formula & case & functional & remark & result \\
\hline
WS2/MoS2/WS2 trilayer with AbA BcB CaC stacking (bottom to top) & stacking order: bottom → top, anions: uppercase, in-plane lattices: strained to match & rev-vdW-DF2 & not checked against measurements; this method probably binds layers somewhat too strongly & interlayer binding energy per unit area per interface 22.58 meV/Å^2 \\
antiparallel two-layer stack whose upper HfS2 layer glides over the lower ZrS2 layer from AbC AcB to AbC BaC stacking order & stacking order: bottom → top, anions: uppercase, in-plane lattices: strained to match & optB86b-vdW & not checked against measurements; this method probably binds layers somewhat too strongly & interlayer binding energy density in AbC AcB stacking 20.86 meV/Å^2; interlayer sliding energy barrier E_b from AbC AcB stacking order 12.88 meV per unit cell; interlayer sliding barrier per area (AbC AcB start) 1.127 meV/Å^2; interlayer sliding energy barrier E_b from AbC BaC stacking order 10.55 meV per unit cell \\
SnS2(1L)/Al2Se3(1L) stack (polar Al2Se3, α-In2Se3 prototype) & 1×1 on 1×1, polar layer lattice-matched by strain and polarized toward SnS2, contact on its tetrahedral side & optB86b-vdW & not checked against measurements; rough, as the gap is nearly or fully closed; sensitive to the choice of valence shells & interlayer binding energy 21.33 meV/Å^2; interlayer distance between facing atomic planes 3.110 angstrom \\
5-layer stack of BN in Ab Bc Cb Bc Cb stacking & site letters run upward through the stack, cations lowercase and anions uppercase & rev-vdW-DF2 & not checked against measurements; this method probably binds layers somewhat too strongly & interlayer binding energy per unit area per interface 21.20 meV/Å^2 \\
6-layer WS2 in AbA BcB AbA CaC AbA BcB stacking & site letters run upward through the stack, cations lowercase and anions uppercase & r2SCAN+rVV10 & not checked against measurements & interlayer binding energy per unit area per interface 22.39 meV/Å^2 \\
a bilayer of WSSe (S-W-Se from the bottom) on WSSe (Se-W-S from the bottom) sliding from AbA BcB to AbA CaC stacking & at +2% biaxial strain, sites lettered from the bottom, anions in capitals & optB86b-vdW & not checked against measurements; sensitive to the choice of valence shells & interlayer binding energy 24.62 meV/Å^2; sliding energy barrier 17.10 meV per unit cell; area-normalised energy barrier to interlayer sliding 1.818 meV/Å^2; τ_max for interlayer sliding 484 MPa \\
a bilayer of ZrSSe (S-Zr-Se from the bottom) on ZrSSe (Se-Zr-S from the bottom) sliding from AcB CbA to AcB AcB stacking & sites lettered from the bottom, anions in capitals & optB86b-vdW & not checked against measurements; sensitive to the choice of valence shells & interlayer binding energy (in AcB AcB stacking) 21.78 meV/Å²; sliding barrier (out of AcB AcB stacking) 29.60 meV per unit cell; sliding barrier per area (out of AcB AcB stacking) 2.486 meV/Å²; sliding barrier (out of AcB CbA stacking) 2.68 meV per unit cell; peak interlayer shear stress (out of AcB AcB stacking) 445 MPa \\
H-WTe2 (one layer) over a polar α-In2Se3-prototype Ga2S3 monolayer & 1×1 on 1×1 cells, the polar layer strained to fit, the polar layer's dipole towards H-WTe2, which lies on its fourfold side & rev-vdW-DF2 & not checked against measurements; sensitive to the choice of valence shells & interlayer binding energy 19.66 meV/Å^2; interlayer distance between facing atomic planes 3.290 angstrom \\